r2SCAN meta-GGA predicts that one additional O atom incorporated in an amorphous Al$_{60}$Ti$_{40}$ matrix (averaged over structural models, ZPE neglected) (remark: not checked against measurements; a learned potential made the glass) has a solution energy E$_{s}$ per dissolved atom at the energetically preferred site, from O$_{2}$ gas (spin S = 1) of -4.90 eV.

r2SCAN meta-GGA predicts that an In atom (with a share of the trapped electrons; neighbours O at 2.13, 2.17 and 2.25 Å; nearest metal In at 2.95 Å; 1.88 Å from the defect) at an O vacancy holding one H (charge -1; as H on metal; the missing O was bonded to 3 In and 1 Zn; nearest metals In at 1.9 Å, In at 2.2 Å, In at 2.2 Å, In at 2.4 Å and Zn at 2.9 Å) in amorphous In-Ga-Zn oxide (In:Ga:Zn = 4:2:3) (remark: a learned potential made the glass; it may ionize in a larger cell; metals trap two of the electrons, and in HSE06 such forms are almost never as stable as charge +1) has a defect-induced increase in the s-electron population of the atom's sphere of 0.18.

HISS + one-dimensional multiphonon theory with HSE06 coupling predicts that the Al$_{\mathrm{C}}$ defect in diamond (carbon) (total magnetic moment 1 μB for q = 0 and 0 μB for q = -1) (remark: from an extrapolated curve; other routes probably dominate; such values missed their lab check badly, and real capture can be far faster) has a direct NMP hole capture cross section, 300 K, charge state -1 of 2.5e-15 cm².

rev-vdW-DF2 gives the reaction CH3CH2CH2CH2* → CH3CH2CH2CH* + H* on Al-terminated γ-TiAl(110) (remark: this method missed its lab check) a barrier height from the adsorbed reactant to the transition state of 0.74 eV.

PBEsol on r2SCAN geometries gives the intrinsic stacking fault (ISF) on (111) in cubic BN (boron nitride) [F$\bar{4}$3m, No. 216] (2% biaxial tensile strain in the plane) (remark: not checked against measurements) a planar fault energy of 231 mJ/m².

transition-state theory on r2SCAN+rVV10 gives the reaction W(CO)6 → W(CO)5* + CO on amorphous SiO2 with 4.1 OH per nm² (1.45 nm² cell, gas at 10 Pa) (remark: this method missed its lab check on sticking probabilities; one patch of a glass that a learned potential made; the slab has a lower form) an Arrhenius parameter E$_{a}$ for the rate constant from the adsorbed state at 250 °C of 1.33 eV, a log10 of the pre-exponential factor for the reaction from the adsorbed state in s⁻¹ at 250 °C of 13.2, a base-10 logarithm of the unimolecular rate constant from the adsorbed state in s⁻¹ at 250 °C of 0.4, a log10(k$_{rev}$/s⁻¹) at 250 °C of 8.8 and a log10 of the reaction probability per surface collision at 250 °C of -11.0.

PBE0-D3(BJ) gives gaseous YCp2(NHMe) a closest Y-C separation between the central atom and its ligands of 2.632 angstrom, a maximum Y-C distance between the central atom and its ligands of 2.642 angstrom, a distance from the central Y to the ligand N atom of 2.149 angstrom, a q(Y) of the central atom, IAO of 1.24 e and a Bader charge of the central Y atom of 1.99 e.

rev-vdW-DF2 gives BMe3 adsorbed on Ir(111), with a quarter layer of O in fcc hollows (2×2) (coverage 0.98 × 10¹⁴ cm⁻², molecular state) (remark: not checked against measurements) a binding energy to the surface (negative if bound) of -0.54 eV.

optB88-vdW//rev-vdW-DF2 gives the reaction ScCp3(g) + 3 Al(CH3)3(g) → Al3Sc(s) + 24/5 CpH(g) + 33/5 H2(g) (remark: this method missed its lab check, putting depositions too far uphill) an electronic reaction energy ΔE$_{r}$ of 6.76 eV, a Δ$_{r}$G at 200 °C, p$_{i}$ = 1 bar for every gas of 2.23 eV, a Δ$_{r}$G at 300 °C, p$_{i}$ = 1 bar for every gas of 1.51 eV and a Δ$_{r}$G at 400 °C, p$_{i}$ = 1 bar for every gas of 0.80 eV.

PBE0-D3(BJ) predicts that the gas-phase reaction Al(SH)3 → Al(SH)2 + SH has a r(Al-S), leaving ligand, reactant geometry of 2.176 angstrom, a total Wiberg-Mayer bond order to the dissociating ligand of 1.03, a reciprocal of the compliance constant of the bond that breaks of 225 N/m, a q$_{Bader}$(LG), reactant (LG = leaving group) of -0.76 e and a vertical electronic dissociation energy (unrelaxed fragments) of 388 kJ mol⁻¹.

harmonic transition-state theory on rev-vdW-DF2 gives Mo(HF)(NH)F$_{3}$* dissociation to Mo(NH)F$_{3}$* + HF* on β-Mo$_{2}$N(001) (Mo/N termination) (remark: this method missed its lab check on barriers) a log₁₀ of the forward rate constant k$_{f}$ (s⁻¹) at 200 °C of 11.5, a log₁₀ of the forward rate constant k$_{f}$ (s⁻¹) at 300 °C of 11.7, a log₁₀ of the forward rate constant k$_{f}$ (s⁻¹) at 400 °C of 11.8 and a log10(k$_{rev}$/s⁻¹) at 300 °C, per site at unit coverages of 10.3.

r2SCAN meta-GGA gives interstitial H (charge 0; as H on metal; nearest metals Zn at 1.8 Å, Zn at 1.8 Å, Ga at 2.9 Å, Ga at 2.9 Å and Zn at 3.2 Å) in In-Ga-Zn oxide (amorphous, 1:3:6 metal atomic ratio) (remark: not checked against measurements; a learned potential made the glass; the structure isn't a minimum in HSE06; this form is never the stable one in HSE06) a standard deviation of the complete electron paramagnetic resonance line shape from hyperfine coupling to indium, gallium and hydrogen nuclei of 14.6 mT, an rms width of the whole ESR spectrum from In, Ga and H hyperfine coupling with the dominant nucleus omitted of 1.8 mT and an effective fraction of the ~150-atom cell over which the spin is delocalised (participation ratio) of 0.040.